{"compound": "BaHfTe₂", "space_group": "Pmmn, no. 59", "method": "r2SCAN meta-GGA", "remark": "the magnetic order is undecided", "magnetic moment per atom [Bohr magnetons per atom]": 0.05}
{"compound": "W3SiN5", "space_group": "P-62m", "method": "r2SCAN meta-GGA", "magnetic moment per atom [Bohr magnetons per atom]": 0.00}
{"compound": "ZnAs2", "space_group": "I41/amd", "method": "r2SCAN+rVV10", "magnetic moment per atom [Bohr magnetons per atom]": 0.00}
{"compound": "FeBSe3", "space_group": "Pmm2", "method": "r2SCAN+rVV10", "magnetic moment per atom [Bohr magnetons per atom]": 0.00}
{"compound": "Li₂MnGe", "space_group": "I4/mmm, no. 139", "method": "r2SCAN meta-GGA", "magnetic moment per atom [Bohr magnetons per atom]": 0.00}
{"compound": "MoMn4C2", "space_group": "C2/c", "method": "r2SCAN meta-GGA", "magnetic moment per atom [Bohr magnetons per atom]": 0.14}
{"compound": "Zn3TiO5", "space_group": "Pmma", "method": "r2SCAN meta-GGA", "magnetic moment per atom [Bohr magnetons per atom]": 0.00}
{"compound": "CoWO₃(CO₃)", "space_group": "Pc, no. 7", "method": "r2SCAN+U+rVV10", "magnetic moment per atom [Bohr magnetons per atom]": 0.00}
{"compound": "K₂Ba₂GaGe₂", "space_group": "P3̄m1, no. 164", "method": "r2SCAN meta-GGA", "magnetic moment per atom [Bohr magnetons per atom]": 0.00}
{"compound": "CsMn₂TeF₃", "space_group": "I4̄m2, no. 119", "method": "r2SCAN meta-GGA", "magnetic moment per atom [Bohr magnetons per atom]": 0.00}
{"compound": "BiTiO₃", "space_group": "P1, no. 1", "method": "r2SCAN+U+rVV10", "magnetic moment per atom [Bohr magnetons per atom]": 0.00}
{"compound": "Cr₄Al", "space_group": "R3̄m, no. 166", "method": "r2SCAN meta-GGA", "magnetic moment per atom [Bohr magnetons per atom]": 0.00}